Simulation summary

| Compound | System | Method | Calculated bandgap [eV] | observed |
|---|---|---|---|---|
| chalcopyrite ZnSiAs2 | ε_biax = -2% in the (100) plane | PBE | 1.0 | unstrained ZnSiAs2 (chalcopyrite, I-42d): band gap = 1.7 eV (298 K) |